{"formula": "C", "sg": "Fd-3m", "case": "Au on C's site, charge -1, spin 1, about C3v symmetry", "xc": "PBEsol on HSE06 geometries", "net spin on all the Au atoms [electrons]": 0.46, "net spin on all the C atoms [electrons]": 1.55}
{"formula": "H in-diffusion saddle point for the Si termination of TaSi2(10-12)", "case": "9.8 H/nm² (10/cell), weakest-bound adatom, surface ↔ subsurface (≤ 2.15 Å deep), most stable site of each, rest on the surface", "xc": "rev-vdW-DF2", "largest displacement of a host atom (in the cell, from all its H atoms together) [Å]": 0.53, "strain energy of the host lattice (in the cell, from all its H atoms together) [eV]": 1.39}
{"formula": "amorphous phase of SrTiO3", "case": "reaction Ti-O + HF → Ti-F + H-O of one molecule with one Ti-O bond, at one 1.8 Å bond picked as typical, with the attacked Ti bonded to 4 O, and the leaving O to 1 Ti and 4 Sr at angles of 83°, 86°, 106° and 120° to the bond", "xc": "r2SCAN+rVV10", "remark": "this method missed its lab check on reaction energies; a learned potential made the glass; other bonds change too; the search is unsure in glasses with a metal; the molecule falls apart with no barrier; the attacked bond doesn't fully break", "reaction energy (from the free gas and the empty glass, negative if favourable) [eV]": -0.82}
{"formula": "reaction 2 Ni(acac)2(g) + 7/2 [AlCl3]2(g) + 13/2 H2(g) → Ni2Al3(s) + 4 Al(acac)Cl2(g) + 13 HCl(g)", "case": "acac: acetylacetonate", "xc": "ωB97M(2) with measured sublimation enthalpies and rev-vdW-DF2's formation energy of the solid", "remark": "the same calculation in ωB97M-V missed its lab check", "reaction enthalpy at 298 K [eV]": 5.57}
{"formula": "cubic Ni", "sg": "Fm-3m, No. 225", "case": "under (110)[001] shear, all other stress components relaxed", "xc": "PBEsol", "distance between the Ni-Ni neighbours that the load stretches most (at 0% shear strain) [Å]": 2.450, "distance between the Ni-Ni neighbours that the load stretches most (at 1.4% shear strain) [Å]": 2.462, "distance between the Ni-Ni neighbours that the load stretches most (at 3.5% shear strain) [Å]": 2.482, "distance between the Ni-Ni neighbours that the load stretches most (at 7% shear strain) [Å]": 2.517, "distance between the Ni-Ni neighbours that the load stretches most (at 10.5% shear strain) [Å]": 2.554, "distance between the Ni-Ni neighbours that the load stretches most (at 14% shear strain) [Å]": 2.594}
{"formula": "alpha-Al2O3", "case": "fluorine–fluorine complex (F_{O}–F_{O}), charge -1, spin 1/2, about C1 symmetry, nucleus: Al with 1 F at 1.89 Å and 2 O at 1.89 to 1.93 Å, with the most spin", "xc": "HSE06", "remark": "this charge is never the stable one; the isotropic part lacks core polarization", "principal ²⁷Al hyperfine value (smallest in size) [MHz]": -26.5, "principal ²⁷Al hyperfine value (middle in size) [MHz]": -35.3, "principal ²⁷Al hyperfine value (largest in size) [MHz]": 71.0}
{"formula": "AlCl3* → AlCl2* + Cl* on Al/Ir-terminated IrAl(110) with 2.9 preadsorbed PF3 per nm²", "case": "in-plane cell area 1.02 nm²", "xc": "harmonic transition-state theory on optB88-vdW//rev-vdW-DF2", "remark": "the same calculation in rev-vdW-DF2 missed its lab check on clean surfaces' barriers; may be too fast, as any rise to the separated fragments isn't counted", "log10 of the forward rate constant in s⁻¹ (200 °C)": 9.0, "log10 of the forward rate constant in s⁻¹ (300 °C)": 9.7, "log10 of the forward rate constant in s⁻¹ (400 °C)": 10.2, "log10 of the reaction probability per collision from the gas (300 °C, if the layer doesn't block it)": 0.0}
{"formula": "amorphous In-Ga-Zn-O (In:Ga:Zn = 5:1:6)", "case": "In atom (bonded to 4 O and 1 H; to 5 O without the defect; 2.17 Å from the defect) at an O vacancy holding two H (charge +2; as one H on metal and a hydroxyl; the missing O was bonded to 2 In and 1 Ga; nearest metals Ga at 1.8 Å, In at 2.3 Å, In at 2.4 Å, Zn at 3.4 Å and Zn at 3.7 Å)", "xc": "LAK on r2SCAN geometries", "remark": "such values missed their lab check, which had only other elements; a learned potential made the glass", "quadrupole coupling C_Q of ¹¹⁵In [MHz]": -331}